Sn2SrBaN4 (space group I-4) was studied in HSE06 (remark: doubtful: it includes the strain energy of another functional's geometry), where its energy of mixing from BaSnN2 and SrSnN2 in the I-42d structure equals 10.83 meV/atom.